Calculated properties

Crystal; Space group; Case; Method; Remark; Result
a-SiO2 with an OH site density of 4.1 sites/nm²; -; "reaction O-H* + WCl5 → O-WCl4* + HCl at a full inhibitor layer of (dimethylamino)trimethylsilane (bound by SiMe3(NMe2) + H* → SiC3H9* + C2H7N; 2.8 per nm²), cell footprint 1.45 nm²"; r²SCAN+rVV10; "not checked against measurements; one patch of a glass that a learned potential made; the slab has a lower form"; "transition-state energy (relative to the separated reactants) 1.60 eV; activation barrier (from the adsorbed state) 2.17 eV; shift of the transition-state energy by the inhibitor (inhibited less uninhibited surface, each at its best site) 2.14 eV; reaction energy (from the separated reactants to the adsorbed products) 1.01 eV; reaction energy (from the separated reactants to the separated products) 0.31 eV"
the reaction MoO(OH)* → MoO2* + H* on Mo/Si-terminated tetragonal MoSi2(110); -; -; rev-vdW-DF2; this method puts whole depositions too far uphill; reaction energy (each species adsorbed separately) -0.11 eV
Si(111), with one H on each top Si atom; -; gain peak (mostly the antisymmetric C-H stretch of CH3 bonded to N) in the infrared difference spectrum (after less before, reacting groups only, field normal to the surface, 20 cm-1 line width) of the step Si-H* + Hf(NEtMe)4 → Si-Hf(NEtMe)3* + HNEtMe, 1.2 nm² cell; r²SCAN+rVV10; the product may have lower forms; harmonic wavenumber 3000 cm-1
amorphous In-Ga-Zn oxide (In:Ga:Zn = 2:1:1); -; Ga atom (bonded to 4 O at 1.81 to 1.92 Å) (the lower in coupling of 2 such), defect-free, quenched sample 5; DFT (r2SCAN); "such values missed their lab check; a learned potential made the glass"; "quadrupole coupling C_Q of ⁷¹Ga -18.6 MHz; field-gradient asymmetry η 0.54"
HfAu3; Pmmn; r2SCAN structure, axes a < c < b; LAK + Boltzmann transport with a constant mean free path; "the same calculation in r2SCAN missed its lab check; a component's sign depends on the scattering that is assumed; so anisotropic that a polycrystal's value can lie far from the mean"; "ordinary weak-field Hall coefficient at 295 K (negative if electron-like) (field along a) -1.09 ×10⁻¹⁰ m³/C; ordinary weak-field Hall coefficient at 295 K (negative if electron-like) (field along b) -0.113 ×10⁻¹⁰ m³/C; ordinary weak-field Hall coefficient at 295 K (negative if electron-like) (field along c) 0.492 ×10⁻¹⁰ m³/C; ordinary weak-field Hall coefficient at 295 K (negative if electron-like) (averaged over directions) -0.236 ×10⁻¹⁰ m³/C"
free-standing (100) slab of monoclinic (P21/c) HfO2 with 6 cation layers; -; with 2 adsorbed H2O per face in a 27 Å² surface unit cell; LDA on r²SCAN+rVV10 geometries; not checked against measurements; energy relative to the bulk monoclinic (P21/c) phase and free H2O at 0 K -155.6 meV per cation
aqueous conversion of [Ni(OH)4(H2O)]²⁻ (square pyramidal, triplet) to [Ni(OH)4]²⁻ (tetrahedral, triplet); -; stoichiometry completed with H₂O(l); ωB97M-V/SMD//B3LYP-D4 with 12 explicit outer waters and a learned potential's vibrations; "not checked against measurements; unsure by about 10 kJ/mol"; standard Gibbs energy change at 25 °C 19.0 kJ/mol
a single W adatom on Ta(110) with Si in a quarter of its top layer; -; -; DFT (PBEsol); "the same calculation in r2SCAN+rVV10 missed its lab check on metal adatoms; the adatom is metastable, as it's lower once it enters or rearranges the surface; the added element's arrangement is assumed"; adsorption energy from the free atom (negative if bound) -7.649 eV
wurtzite gallium(III) nitride; P63mc; point defect Sb_N, total spin moment of 2 μB in the +2 charge state and 1 μB in the +1 charge state; DFT (r2SCAN); "the spin is unsure; such values missed their lab check"; "relaxation energy (charge +2, from the geometry of charge +1) 0.37 eV; Huang Rhys factor (charge +2, from the geometry of charge +1) 9.5; effective phonon energy (charge +2, along the +2/+1 configuration coordinate) 29 meV; relaxation energy (charge +1, from the geometry of charge +2) 0.44 eV; Huang Rhys factor (charge +1, from the geometry of charge +2) 10; effective phonon energy (charge +1, along the +2/+1 configuration coordinate) 33 meV"
4H-silicon carbide; -; point defect Cr_Si, substitutional site 2b, coordination number 4 with C ligands, mean bond length at the site 1.89 Å; DD-RSH-CAM; this method missed its lab check on levels; emission width at 300 K (hole capture at charge -1) 0.47 eV
the gas-phase ion-pair formation e⁻ + CuCp(PH3) → CuCp⁻ + PH3⁺ + e⁻; -; -; PBE0-D3(BJ)//ωB97X-D3(BJ); "not checked against measurements; a structure keeps a stray imaginary mode"; thermochemical threshold energy at 0 K 10.68 eV
germanium-I; -; point defect Na_i, +1 charge state, 1 × 10²⁰ defects per cm³, at 300 K within the relaxation time approximation, excluding scattering by free carriers; PBEsol (partly with r²SCAN force constants) + T-matrix and Boltzmann transport; "the same calculation in r2SCAN missed its lab check on dopants that give free carriers; the host's gap nearly or wholly closes in this functional"; "phonon frequency (below which 50% of the heat is carried) 1.1 THz; phonon mean free path (below which 50% of the heat is carried) 720 nm"
the reaction Mo(C6H6)(NH3)* → Mo(NH3)* + C6H6* on Mo/N-terminated β-Mo2N(001); -; -; rev-vdW-DF2; "this method missed its lab check; close to its periodic image, so may depend on the cell's size"; activation barrier from the adsorbed reactant 0.77 eV
amorphous oxide with a metal composition of In:Ga:Zn = 1:1:2; -; "18 O atoms (those within 4 Å of the defect) at an O vacancy holding two H (charge 0; as two H on metals; the missing O was bonded to 3 In and 1 Zn; nearest metals In at 2.1 Å, Zn at 2.3 Å, In at 2.5 Å, In at 2.6 Å and Zn at 3.4 Å)"; DFT (r2SCAN); "not checked against measurements; a learned potential made the glass; includes a lasting rearrangement of the glass"; mean initial-state O 1s binding-energy shift (relative to the same atoms without the defect) -0.06 eV
an isolated pair of neutral Ne and Pd atoms; -; lowest electronic state found, relative to the separate atoms; scalar-relativistic Hartree-Fock; not checked against measurements; "interaction energy (1.1 Å apart) 47.38 eV; interaction energy (1.2 Å apart) 30.18 eV; interaction energy (1.3 Å apart) 19.29 eV; interaction energy (1.4 Å apart) 12.40 eV; interaction energy (1.5 Å apart) 7.952 eV; interaction energy (1.6 Å apart) 5.136 eV"
aqueous [Ni(C3H2O4)(OH)(H2O)3]⁻; -; "octahedral, triplet, ligand bound by 2 carboxyl O; ligand, in any protonation state: malonate"; B3LYP-D4/C-PCM with no outer waters; -; highest harmonic wavenumber 3832 cm-1
clean ruthenium (0001) surface; -; ordered monolayer of the carboxylic acid C12H24O3 (R-COOH → RCOO* + ½ H2, R = 11-hydroxyundecyl), surface density 3.97 molecules per nm², 1 in each cell; rev-vdW-DF2; this kind of calculation missed its lab check; monolayer thickness (from the uncoated surface's top atom to the molecules', not counting H) 12.7 Å
the gas-phase dissociative ionization e⁻ + InMe2(NMe3) → InMe2⁺ + NMe3 + 2 e⁻; -; -; PBE0-D3(BJ)//ωB97X-D3(BJ); not checked against measurements; thermochemical threshold energy at 0 K 6.44 eV
OH-terminated a-Ta2O5 (4.7 groups/nm²) following O–H* + Ru(C5H4C2H5)2(g) → O–Ru(C5H4C2H5)* + C5H5C2H5(g); -; H2 adsorbed, cell footprint 1.27 nm²; r²SCAN+rVV10; "one patch of a glass that a learned potential made; the adsorbed molecule has a nearly broken bond; the slab has a lower form"; "shortest distance from the molecule's H to the surface's Ru 1.69 Å; elongation of the molecule's most stretched H-H bond on adsorption 23 %; net Bader charge of the adsorbed molecule -0.07 e"
an isolated pair of neutral Cu and Os atoms; -; lowest electronic state found, relative to the separate atoms; scalar-relativistic MP2; "not checked against measurements; lacks spin-orbit coupling, which matters here; less sure, as one determinant describes the pair poorly"; interaction energy (1.6 Å apart) 8.406 eV
N-bound WF5 fragment from the reaction of WF6 with surface N-H (byproduct HF) on amorphous Si3N4 having 4.3 NH2 and 4.3 NH per nm²; -; H2 adsorbed, cell footprint 1.16 nm²; optB88-vdW//r²SCAN+rVV10; "not checked against measurements; one patch of a glass that a learned potential made; the precursor's own reaction is doubtful; the slab has a lower form"; molecular adsorption energy (negative if bound) -0.12 eV
B + Ba system (two neutral atoms in free space); -; lowest-energy electronic solution found, interaction potential in units of the bare nucleus–nucleus Coulomb energy; scalar-relativistic r²SCAN; not checked against measurements; "screening function (0.15 Å apart) 0.340; screening function (0.2 Å apart) 0.263; screening function (0.25 Å apart) 0.204; screening function (0.3 Å apart) 0.161; screening function (0.35 Å apart) 0.131; screening function (0.4 Å apart) 0.109"
clean (-111) face of ZrO2 in the monoclinic phase; -; "Cl atom (in Cl4Si2; bonded to Si; Cl-Si 2.05 Å) of reacted Si2Cl6 (split into Cl4Si2 (on O and Zr) and 2 × Cl (on Zr)), adsorbed at a surface density of 0.75 × 10¹⁴ per cm²"; r²SCAN ΔSCF on r²SCAN+rVV10 geometries; "not checked against measurements; other products may be lower"; "core-level Cl 2p3/2 binding-energy shift (relative to Cl bonded to Si in gaseous Si2Cl6) -0.76 eV; initial-state part of the Cl 2p3/2 shift (relative to Cl bonded to Si in gaseous Si2Cl6) 0.35 eV; final-state (screening) part of the Cl 2p3/2 shift (relative to Cl bonded to Si in gaseous Si2Cl6) -1.11 eV"
aqueous-phase [Mg(C3H2O4)(H2O)4]; -; "octahedral, singlet, ligand bound by 2 carboxyl O; ligand, in any protonation state: malonate"; ωB97M-V/SMD//B3LYP-D4 with no outer waters; -; "HOMO energy -9.676 eV; LUMO energy (may be a diffuse state) 0.499 eV; continuum solvation energy -322.6 kJ/mol; dipole moment 24.64 D"